Gd2C [R-3m], -3% uniaxial strain along [0001], other dimensions held
functional: MACE-MPA-0 (machine-learned potential)
ΔE vs. the undeformed cell: 4.202 meV per atom
uniaxial stress (tension positive): -2.086 GPa

Be2Si2SbAs3 [C2, No. 5]
functional: SevenNet-l3i5 (machine-learned potential)
atomic volume: 20.6 Å3/atom

Zn5HgSe3Te3 [P3m1, No. 156]
functional: N12
theoretical electronic band gap: 0.31 eV

CsRbK2Sr4Bi4 [I4mm, No. 107]
functional: WC
hole eff. mass (directional harmonic avg.): 0.728 m_0
median optical transition energy: 2.863 eV

CsTlSe [P4/nmm, No. 129]
functional: AM05
E_onset (α = 10 μm⁻¹): 2.387 eV
reflectivity at 589 nm: 27.17 %
real refractive index (589 nm): 3.147
imaginary refractive index (589 nm): 0.291
real refractive index (193 nm): 1.464
imaginary refractive index (193 nm): 0.976

NaSnCl3 [Cm, No. 8]
functional: MACE-MPA-0 (machine-learned potential)
remark: without LO-TO splitting
maximum zone-center phonon frequency (no LO-TO splitting): 195 cm^-1

VSn3Se8 [P-3m1, No. 164], (0001) plane strained biaxially by -2.25%, remaining dimensions unchanged
functional: DFT (LDA)
total magnetic moment per atom: 0.10 μB/atom

Lu3O4Br [P4/mmm]
functional: DFT (PBEsol)
remark: doubtful: the cell is unstable against strain in DFT
C11: 193.5 GPa
C12: 74.45 GPa
C13: 19.21 GPa
C33: 91.83 GPa
C44: -12.40 GPa

MoWCoNi2Si4 [C2, No. 5], at p = 8 GPa
functional: DFT (r2SCAN)
atomic volume: 13.4 Å3/atom

α-Li3N
functional: TASK
conduction-band effective mass: 0.34 m_0

MgCdH4F8 [F222, No. 22]
functional: DFT (r2SCAN)
remark: doubtful
hole eff. mass (directional harmonic avg.): 1.928 m_0

Mo2CrPtN [P4/mmm, No. 123]
functional: HSE12s
remark: doubtful
total magnetic moment per atom: 0.14 μB/atom

GeSn3S6Te2 [P3m1, No. 156]
functional: rev-vdW-DF2
enthalpy of formation: -0.32 eV/atom

Cu4In3Bi [C2/c]
functional: PET-MAD-S 1.6 (machine-learned potential)
G_VRH: 17.97 GPa
VRH Young's modulus: 50.07 GPa
maximum zone-centre vibrational frequency of the computational cell: 225.1 cm^-1
configurational energy (Pmm2 ordering taken as zero): 2.995 meV per atom
Poisson's ratio (Voigt–Reuss–Hill average): 0.393
vL (polycrystal): 3.417 km/s

SrLaGaO4 [I4mm, No. 107], at the lattice parameters of SrLaAlO4
functional: TASK
hole eff. mass (directional harmonic avg.): 0.844 m_0

LuS2 [P2_1/c, No. 14]
functional: PET-OMat-S (machine-learned potential)
atomic volume: 19.0 Å3/atom

C7H6N4S [P-1], at 0.5 GPa
functional: optB88-vdW
theoretical lowest direct bandgap: 2.014 eV

CeNiHg [P-62m]
functional: hybrid DFT (HSE06)
enthalpy of formation: -0.38 eV/atom

C2H6Se6 [P2_1/c, No. 14], at p = 6 GPa
functional: r²SCAN+D3(BJ)
lattice parameter along the a axis: 7.356 angstrom
unit-cell parameter b: 3.721 angstrom
unit cell dimension c: 14.30 angstrom
volumetric mass density: 4.422 g/cm^3
mean NN distance: 1.536 angstrom
shortest C nearest-neighbour distance: 1.425 angstrom

Pb3SnCd2S6 [P-3m1]
functional: MACE-MPA-0 (machine-learned potential)
lowest ω_opt(Γ) (< 0 if imaginary): 14.94 cm^-1

LuLi4 [I4/m]
functional: PET-OMAD-S (machine-learned potential)
enthalpy of formation: 0.16 eV/atom

Zr4P [Pm-3m, No. 221]
functional: LDA (VWN)
near-Fermi-level density of states (DOS, window half-width ≈ 0.2 eV): 1.149 states/eV per atom

Zr2WNb2C5 [R-3m, No. 166]
functional: r²SCAN+SOC
near-Fermi-level density of states (DOS, window half-width ≈ 0.4 eV): 0.295 states/eV per atom

PbH3Cl [Cmc2_1, No. 36]
functional: LDA (VWN)
hole eff. mass (directional harmonic avg.): 1.663 m_0